rev-vdW-DF2 gives a germanium dopant on a boron site (site 2 of 2) in Ca4LuB3O10 in Cm, no. 8 (1 in every 6 substituted) a cell spin magnetic moment of 1 Bohr magnetons and a highest spin moment of any atom of 0.288 Bohr magnetons.

r²SCAN+rVV10 gives a carbon dopant on a nitrogen site (site 3 of 4) in Sc3InN4 (scandium indium nitride) in Cmmm, no. 65 (1 in every 16 substituted) (remark: doubtful: the moment doesn't fit the electron count, so bands are partly filled on this k-mesh) a cell spin magnetic moment of 0.630 Bohr magnetons and a highest spin moment of any atom of 0.273 Bohr magnetons.

r²SCAN+D3(BJ) gives a neutral bismuth vacancy in a sheet of BiRhBr6 (bismuth rhodium bromide) (32-atom supercell) a cell spin magnetic moment of 3 Bohr magnetons and a highest spin moment of any atom of 0.338 Bohr magnetons.

r²SCAN+rVV10 gives an antimony dopant on a vanadium site in Cs2VBr6 (cesium vanadium bromide) in Fm-3m, no. 225 (1 in every 4 substituted) a cell spin magnetic moment of 4 Bohr magnetons and a highest spin moment of any atom of 1.421 Bohr magnetons.

DFT-HSE06 predicts that Sr substituting for Rb (12-fold site) in Rb3CrH6 in Fm-3m (1 in 12) (remark: doubtful) has a cell spin magnetic moment of 11 Bohr magnetons.

DFT-r2SCAN predicts that a gold dopant on a zinc site in ecandrewsite (zinc metatitanate) (1 in every 8 substituted) has a cell spin magnetic moment of 1 Bohr magnetons and a highest spin moment of any atom of 0.494 Bohr magnetons.

DFT-r2SCAN predicts that Y substituting for V (site 1 of 3) in Ba2V3O9 in P21 (1 in 6) has a cell spin magnetic moment of 0.000 Bohr magnetons.

DFT-r2SCAN gives a neutral fluorine vacancy in Fr2RbGaF6 (francium rubidium gallium fluoride) in Fm-3m, no. 225 (30-atom supercell) a cell spin magnetic moment of 1 Bohr magnetons and a highest spin moment of any atom of 0.136 Bohr magnetons.

DFT (LDA) gives a phosphorus dopant on a carbon site in cubic Rb2HgC4N4 (1 in every 16 substituted) a cell spin magnetic moment of 1.001 Bohr magnetons and a highest spin moment of any atom of 0.262 Bohr magnetons.

SOGGA11 predicts that Sn substituting for P (next to 4 Al) in GaAl5N3P3 in P3m1 (1 in 12) (remark: doubtful) has a cell spin magnetic moment of 0.256 Bohr magnetons and a highest spin moment of any atom of 0.054 Bohr magnetons.

MS-PBEl predicts that a neutral actinium vacancy in MgAc2O4 (magnesium actinium oxide) in I4/mmm, no. 139 (35-atom supercell) has a cell spin magnetic moment of 3 Bohr magnetons and a highest spin moment of any atom of 0.279 Bohr magnetons.

DFT-r2SCAN gives an antimony dopant on a sulfur site in HgIn4P4S in R3m, no. 160 (1 in every 4 substituted) (remark: doubtful: the moment doesn't fit the electron count, so bands are partly filled on this k-mesh) a cell spin magnetic moment of 0.778 Bohr magnetons and a highest spin moment of any atom of 0.214 Bohr magnetons.

DFT-PBEsol predicts that a cobalt dopant on a bismuth site in rhombohedral Ba2BiTaO6 (1 in every 4 substituted) (remark: doubtful: the moment doesn't fit the electron count, so bands are partly filled on this k-mesh) has a cell spin magnetic moment of 3.467 Bohr magnetons and a highest spin moment of any atom of 2.760 Bohr magnetons.

DFT-r2SCAN gives a silicon dopant on a copper site in 2H-YCuO2 in P6_3/mmc, no. 194 (dopant: Si, 12.5%) a cell spin magnetic moment of 1 Bohr magnetons and a highest spin moment of any atom of 0.084 Bohr magnetons.

DFT-PBEsol predicts that a boron dopant on a carbon site in LiCO2 in P2_1/c, no. 14 (1 in every 8 substituted) has a cell spin magnetic moment of 1 Bohr magnetons and a highest spin moment of any atom of 0.125 Bohr magnetons.

DFT-r2SCAN predicts that Cl substituting for O (site 1 of 4) in KLa2TaO6 in C2/m (1 in 24) has a cell spin magnetic moment of 1 Bohr magnetons and a highest spin moment of any atom of 0.058 Bohr magnetons.

HSE06+D3(BJ) predicts that a neutral selenium vacancy (site 8 of 8) in ZrTiSn2Se8 (zirconium titanium tin selenide) in P3m1, no. 156 (48-atom supercell) (remark: doubtful: the moment doesn't fit the electron count, so bands are partly filled on this k-mesh) has a cell spin magnetic moment of 1.5 Bohr magnetons and a highest spin moment of any atom of 0.193 Bohr magnetons.

DFT-PBEsol gives a silicon dopant on an indium site in indium niobate in Pnc2, no. 30 (1 in every 4 substituted) a cell spin magnetic moment of 1 Bohr magnetons and a highest spin moment of any atom of 0.183 Bohr magnetons.

AM05 predicts that a selenium dopant on a copper site in delafossite ScCuO2 in R-3m, no. 166 (1 in every 7 substituted) has a cell spin magnetic moment of 0.986 Bohr magnetons and a highest spin moment of any atom of 0.343 Bohr magnetons.

DFT-PBEsol gives a selenium dopant on a lithium site in antifluorite lithium oxide (1 in every 16 substituted) a cell spin magnetic moment of 0.906 Bohr magnetons and a highest spin moment of any atom of 0.219 Bohr magnetons.

rVV10 gives a carbon dopant on a sulfur site (4-fold site) in Bi2OS2 in P4/nmm, no. 129 (dopant: C, 12.5%) (remark: doubtful: the moment doesn't fit the electron count, so bands are partly filled on this k-mesh) a cell spin magnetic moment of 1 Bohr magnetons and a highest spin moment of any atom of 0.701 Bohr magnetons.

DFT-PBEsol gives Zn substituting for Ga in GaNbO4 in I-4 (1 in 4) a cell spin magnetic moment of 1 Bohr magnetons and a highest spin moment of any atom of 0.095 Bohr magnetons.

PBEsol+D3(BJ) gives a neutral aluminum vacancy in Al2TeSe4 in I4/m, no. 87 (28-atom supercell) (remark: doubtful) a cell spin magnetic moment of 1.019 Bohr magnetons and a highest spin moment of any atom of 0.047 Bohr magnetons.

DFT (LDA) gives Ni substituting for Al (site 1 of 2) in Ga3AlP4 in P3m1 (1 in 6) a cell spin magnetic moment of 0.974 Bohr magnetons and a highest spin moment of any atom of 0.428 Bohr magnetons.